Compound; Symmetry; Functional; Result
Li2RbSb; R3m, rhombohedral; PBEsol; "Hill-averaged shear modulus GH 7.58 GPa; polycrystalline Young's modulus (Hill) 19.81 GPa; elastic stiffness coefficient c11 52.81 GPa; elastic stiffness coefficient c12 8.07 GPa; elastic stiffness coefficient c13 0.71 GPa"
HgZn5S3Te3; P3m1; PET-OMAD-S (machine-learned potential); "Hill-averaged shear modulus GH 22.29 GPa; polycrystalline Young's modulus (Hill) 58.87 GPa; elastic stiffness coefficient c11 81.74 GPa; elastic stiffness coefficient c12 39.55 GPa; elastic stiffness coefficient c13 34.93 GPa; elastic stiffness coefficient c33 113.8 GPa"
Ir3Si; I4/mcm, tetragonal; PET-OMAD-S (machine-learned potential); "Hill-averaged shear modulus GH 131.4 GPa; polycrystalline Young's modulus (Hill) 344.8 GPa; elastic stiffness coefficient c11 503.2 GPa; elastic stiffness coefficient c12 194.5 GPa; elastic stiffness coefficient c13 205.3 GPa; elastic stiffness coefficient c33 533.6 GPa"
Cl6MgTlY; P312, trigonal; PET-OMat-S (machine-learned potential); "Hill-averaged shear modulus GH 7.19 GPa; polycrystalline Young's modulus (Hill) 18.87 GPa; elastic stiffness coefficient c11 36.38 GPa; elastic stiffness coefficient c12 17.46 GPa; elastic stiffness coefficient c13 11.19 GPa; elastic stiffness coefficient c33 16.16 GPa"